| Compound | Space group | Case | Theory | Remark | Computed E_gap at the surface [eV] |
|---|---|---|---|---|---|
| α-lanthanum sesquisulfide | - | (100) slab, S termination above S and LaS | r2SCAN+rVV10 | - | 1.28 |
| hexagonal lanthanum hydroxide | - | (11-20) slab, 2 H termination above O and O | r2SCAN meta-GGA | - | 4.28 |
| praseodymium metaborate | C2/c | (110) slab, O termination above O and B | r2SCAN meta-GGA | 4f levels left out | 5.28 |
| manganese metavanadate | C2/c | (010) slab, 2 O termination above MnV2 | r2SCAN+U | - | 1.76 |
| ThSe2 | Pnma | (001) surface, ending in Se over Th | r2SCAN+rVV10 | - | 0.92 |
| sodium cadmium antimonide (NaCdSb) | Pnma | (001) slab, Na termination above Sb | r2SCAN+rVV10 | - | 0.40 |
| gallium aluminum nitride (GaAl3N4) | Pmn21 | (010) slab, GaAlN2 termination above Al2N2 | r2SCAN meta-GGA | - | 2.97 |
| C5H10N7NaO2 | P-1 | (011) slab, 2 H termination above HO | r2SCAN+rVV10 | - | 5.06 |
| F4 H8 N2 O1 V1 | Pna21 | (110) slab, H (out of NH2O) termination above NHO (out of NH2O) and HF | r2SCAN+U+rVV10 | - | 1.49 |
| magnesium zirconium oxide (MgZr2O5) | Cmcm | (110) slab, 2 O termination above O | r2SCAN meta-GGA | - | 4.62 |
| lithium barium copper oxide (LiBa2Cu3O6) | Fmmm | (111) slab, a half-occupied layer of Cu termination above O | r2SCAN meta-GGA | - | 0.14 |
| cadmium tin arsenide (Cd2SnAs4) | Pnma | (001) slab, 2 As termination above 2 Cd | r2SCAN+rVV10 | - | 0.44 |
| Ba2AlSbO6 | Fm-3m | (311) surface, ending in half a plane of Sb over BaO3 | r2SCAN meta-GGA | - | 1.53 |
| F3 O1 W1 | P212121 | (100) slab, F (out of OF) termination above F, F, W, O (out of OF), OF, W, F, F, F, F, W, OF and OF | r2SCAN+U | - | 0.56 |
| orthorhombic gallium ferrite | Pna21 | (010) slab, O termination above a half-occupied layer of O and Fe | r2SCAN+U | - | 1.97 |
| barium magnesium fluoride (Ba6Mg7F26) | Immm | (123) slab, F termination above 2 F, F, 2 F, MgF5, Mg and Ba3Mg2F2 | r2SCAN meta-GGA | - | 7.09 |
| double perovskite Sr2CaWO6 | P21/c | (10-1) slab, O termination above O | r2SCAN meta-GGA | - | 3.17 |
| gallium titanium oxide (Ga4TiO8) | C2/m | (71-1) slab, Ga4TiO8 termination above Ga4TiO8 | r2SCAN meta-GGA | - | 2.21 |
| strontium calcium molybdenum oxide (Sr2CaMoO6) | Pmmn | (001) slab, a half-occupied layer of O termination above 2 Sr | r2SCAN meta-GGA | - | 2.02 |
| Ca1 Nb1 O8 P2 | C2/m | (001) slab, a half-occupied layer of Ca termination above O | r2SCAN meta-GGA | - | 0.66 |
| Bi2In4S9 | P21/m | (101) surface, ending in Bi over S | r2SCAN+rVV10 | - | 0.87 |
| Ag1 F6 O2 S1 Sb1 | P21/c | (010) slab, O (out of SO) termination above F, F, O, S (out of SO) and 2 F | r2SCAN meta-GGA | - | 2.68 |
| barium nickel oxide (Ba2Ni3O8) | C2/m | (110) slab, O termination above O and Ba | r2SCAN+U | - | 0.60 |
| vacancy-ordered double perovskite cesium hafnium iodide | - | (110) slab, a half-occupied layer of I termination above Cs2HfI2 | r2SCAN+rVV10 | - | 2.41 |